Compound & Space group & System & Method & Remark & Result \\
\hline
Hg1 Mg3 Te4 & P-43m & (100) surface plane, terminated by a half layer of Mg, with 2 Te beneath, from the bulk band edges & r2SCAN+rVV10 & - & ionization potential 6.52 eV \\
O5 P1 V1 & P4/n & (001) surface plane, O-terminated, with V beneath & r2SCAN+rVV10 & - & cleavage energy 37.5 meV/Å²; tensile surface stress averaged over directions 0.6 N/m \\
CaCu5-type ThFe5 & - & (10-10) surface plane, Fe-terminated, with 2 Fe beneath & r²SCAN & - & work function 4.07 eV \\
I3 Y1 & R-3 & (0001) surface plane, terminated by 3 I, with 2 Y beneath, from the bulk band edges & r2SCAN+rVV10 & - & ionization potential 6.66 eV \\
Cd1 Mg2 O3 & P-3m1 & (10-11) surface plane, terminated by a half layer of O, with Cd beneath and, on the other side, terminated by a half layer of O, with Mg, O and Mg beneath & r²SCAN & - & mean surface energy 1.29 J/m²; filled surface states above valence top 0.14 eV; empty surface states below conduction bottom 0.66 eV; mean tensile surface stress averaged over directions 2.0 N/m \\
HP2-SiS2 & - & - & r2SCAN with HSE06 band edges & only lower bounds & p type limit above valence band -0.28 eV; n type limit below conduction band -0.54 eV \\
α-ZnP2O6 & - & C replacing O (C_O), at (0.15, 0.26, 0.19), Wyckoff 8f & HSE06 & - & transition level above valence band (+4/+2) 1.49 eV; transition level below conduction band (+4/+2) 5.59 eV; transition level above valence band (+2/+1) 2.03 eV; transition level below conduction band (+2/+1) 5.05 eV; transition level above valence band (-1/-2) 3.89 eV; transition level below conduction band (-1/-2) 3.19 eV \\
ZnSn0.625Ge0.375As2 & I-42d & random substitutional alloy & r2SCAN+rVV10 & - & volume 23.9 Å³ per atom \\
c-In2O3 & - & Al–Zn complex (Al_In–Zn_In) & HSE06 & the host may rearrange around Al_In–Zn_In(+1) & transition level above valence band (+1/0) 0.65 eV; transition level below conduction band (+1/0) 1.96 eV \\
S3 Ti1 & P2_1/m & Ti vacancy defect (Vac_Ti) & r2SCAN+rVV10 with HSE06 band edges & - & transition level above valence band (-1/-2) 0.72 eV; transition level below conduction band (-1/-2) 0.37 eV \\
Bi1 Se2 & C2/m & - & r2SCAN+rVV10 & - & layer electron affinity 4.16 eV; layer thickness between outermost nuclei 3.35 Å; layer spacing in the crystal 5.58 Å; shortest contact between layers 3.19 Å \\
Ti2Ni2AlBi & I-42d & Sn on Bi's site, in the growth that favours it most & r2SCAN with HSE06 band edges & - & formation energy with Fermi level in mid gap 0.31 eV \\